monoclinic Rb2H2Te (space group #15) by DFT-PBEsol -> B_0 13 GPa
monoclinic NiPtLi12 (space group #10) by PET-OMat-S (machine-learned potential) -> B_0 24 GPa
orthorhombic Fe12Ga3Ge (space group #44) by PET-OMat-S (machine-learned potential) -> B_0 119 GPa
hexagonal La2PtAs2 (space group #194) by PET-OMat-S (machine-learned potential) -> B_0 84 GPa
monoclinic La4PdPSe2 (space group #10) by DFT-PBEsol -> B_0 74 GPa
trigonal Ba3Sc2ZrO9 (space group #164) by DFT-HSE06 -> B_0 137 GPa
tetragonal Li2PbGeSe4 (space group #121) by SevenNet-l3i5 (machine-learned potential) -> B_0 27 GPa
orthorhombic SrO3 (space group #41) by DFT-PBEsol -> B_0 64 GPa
orthorhombic Rb2KV3Cl18 (space group #44) by SevenNet-0 (machine-learned potential) -> B_0 9 GPa
trigonal Hf2ZrC2N (space group #164) by PET-OMat-S (machine-learned potential) -> B_0 236 GPa
monoclinic AlTa2W5 (space group #6) by DFT-PBEsol -> B_0 261 GPa
orthorhombic HfSnS4 (space group #26) by rVV10 -> B_0 37 GPa